We ran rVV10 on a sheet of MnTeMoO6 (space group P21212) (1 layer) (remark: not the ground state) and found that its calculated band gap is 0.92 eV.
We ran PBEsol+D3(BJ) on Br₆Cs₂PbSn (space group #83) and found that its calculated band gap is 1.11 eV.
When the V_Ta (q = 0) defect (site 2 of 2) in C₅Ta₃Ti₂ (space group #166) (40-atom supercell, elemental reference states) is calculated with PET-MAD-S 1.6 (machine-learned potential), the formation energy is 4.46 eV.
We ran HSE03 on RhPd7 (space group Fm-3m) and found that its density of states within about 0.4 eV of the Fermi level is 1.318 states/eV per atom.
When Ba₂SeTe (space group #59) is calculated with GW (G0W0 from PBE), the calculated band gap is 2.58 eV.
When the (110) surface of Pt4Pd5Zn (space group Pmmm) (4.5 Å film) is calculated with PET-MAD-S 1.6 (machine-learned potential), the surface energy is 1.62 J/m2.
When Nb₂S₈TaW (space group #160) is calculated with vdW-DF-cx, the density of states within about 0.4 eV of the Fermi level is 0.529 states/eV per atom.
We ran DFT (LDA) on an Ag₂CaF₈Zn(010) slab (space group #12) (film 6.9 angstroms in thickness) (remark: doubtful: it includes the strain energy of another functional's geometry) and found that its surface energy is 0.53 J/m2.